Simulation summary

AlMg₆Sn [P6̄m2, #187], Ag-for-Mg substitution (site 2 of 2), 1/18 substitution; DFT (PBEsol); mean density of states in a window of roughly ±0.4 eV centred on EF 0.415 states/eV per atom